Simulation summary

Compound, Space group, Method, Remark, E_f [eV atom⁻¹], lab value
BaSiF6, Fm-3m, optB88-vdW, -, -3.55, BaSiF6 (R-3m): formation enthalpy = -2894 kJ/mol (298 K)
ScBi2SbS6, P1, LDA, -, -0.76, -
Zn2Ga2Sn2Sb5P, C2, HSE, -, -0.13, -
KICl2, C2/c, GGA-PBEsol, -, -1.20, -
Au2CdSnS3Te, Cm, PET-MAD-S 1.6 (machine-learned potential), -, -0.29, -
LiMgAs, F-43m, LDA, -, -0.77, -
MgHg3Se3Te, P3m1, HSE, -, -0.56, -
Ta2NbIr, Fm-3m, PET-MAD-S 1.6 (machine-learned potential), -, -0.37, -
AgCuZnSnTe4, I-4, PET-MAD-S 1.6 (machine-learned potential), -, -0.28, -
Cu2ThSb2, P-3m1, GGA-PBEsol, -, -0.38, -
HfGeO4, I4_1/amd, MS1, -, -2.72, -
ordered PbSe0.5S0.5, C2/m, GGA-PBEsol, -, -0.55, -
In2PtAg, P4/mmm, r²SCAN, -, -0.22, -
Li2H6PtO6, P-3, MACE-MPA-0+D3(BJ) (machine-learned potential), -, -1.33, -
Fr3CsPt2H4, Amm2, BEEF-vdW, -, -0.27, -
HfNbZnIn, P4mm, mBEEF, -, -0.15, -
AgSbTe, C2/m, HSE, -, -0.08, -
Pt5Zn, Cmmm, LDA, doubtful: it includes the strain energy of another functional's geometry, -0.22, -
CaCu2As2, P-3m1, AM05, doubtful: it includes the strain energy of another functional's geometry, -0.39, -
In4Al2AsSb5, P3m1, WC, doubtful: it includes the strain energy of another functional's geometry, -0.09, -
LiSrCuF6, P312, HSE, -, -2.76, -
WMo2AlC2, P63/mmc, GGA-PBEsol, -, -0.07, -
Ca3In2Ga, Cmmm, rev-vdW-DF2, -, -0.50, -
HfSn3S8, P2, WC, doubtful: it includes the strain energy of another functional's geometry, -0.58, -
Y2Na2S2TeSe, Amm2, LDA, -, -1.67, -
Ga3B2As5, R3m, r²SCAN, -, -0.12, -
ZrPt2Se5Te, Cm, rVV10, -, -0.56, -
Mg2GeO4, Cmc2_1, r²SCAN, -, -2.45, -
KLi2PS4, I-42m, r²SCAN, -, -1.15, -
LiRhSe2, R-3m, r²SCAN, -, -0.82, -
Ti2AlN, R-3m, LDA, doubtful: it includes the strain energy of another functional's geometry, -1.47, -
MnBeGeSiAs4, I-4, r²SCAN, -, -0.21, -